Calculated properties

* Zn(C2H5)2(ads) → Zn(C2H5)(ads) + C2H5(ads) on Ir(111): harmonic transition-state theory on r2SCAN+rVV10//rev-vdW-DF2 (remark: the same calculation in rev-vdW-DF2 missed its lab check on barriers; it probably has a faster way to split; further bonds break past the saddle) log10 of the forward rate constant in s⁻¹ at 200 °C 11.4, log10 of the forward rate constant in s⁻¹ at 300 °C 11.6, log10 of the forward rate constant in s⁻¹ at 400 °C 11.7, log10(k_rev/s⁻¹) at 300 °C, per site at unit coverages 5.7, log10 of the reaction probability per incident gas molecule at 300 °C 0.0